A (1 1 0) slab of RbPtSb [P2_13] (slab: large) was studied in BEEF-vdW, on RPBE's structures, where its E_ads(H) from BEEF-vdW equals -0.06 eV, its BEEF-vdW adsorption energy of CO equals -1.15 eV and its BEEF-vdW adsorption energy of H relative to that of CO equals 1.09 eV.